Q: What does r2SCAN give for vacancy-compensated Ba-doped Pca2₁ ZrO2, Ba on 3.12% of cation sites and vacancies on 1.56% of O sites (clamped to the polar phase's (001) plane at +1% biaxial strain, in its own lowest orientation, one quasi-random Zr31BaO63 cell) (remark: not checked against measurements)?
A: The theoretical band gap (counting any defect levels) is 4.23 eV.

Q: What does DD-PBE0 on HSE06 geometries give for a complex of N at a substitutional site and C at a substitutional site in Si (charge 0, spin 1/2, about C3v symmetry, nucleus: Si with 4 Si at 2.35 to 2.38 Å, 3.38 Å from the atom with the most spin, mean of 3 alike) (remark: sensitive to the k-mesh)?
A: The net spin on the atom (in its Voronoi cell) is 0.045 electrons.